{"formula": "indium gallium zinc oxide (ZnInGaO4)", "sg": "R3m", "case": "W incorporated on the Zn sublattice (WZn), ordered approximant, net defect charge +4 e, 1×10²⁶ defects/m³, e-ph scattering omitted", "xc": "r²SCAN + T-matrix and Boltzmann transport", "remark": "this method missed its lab check on dopants that give free carriers; the defect's scattering is probably a little low; the real, disordered material conducts heat much less well", "mean phonon-defect scattering rate at 0.5 THz (force-constant perturbation only) [ns⁻¹]": 0.073, "mean phonon-defect scattering rate at 1 THz (force-constant perturbation only) [ns⁻¹]": 1.6}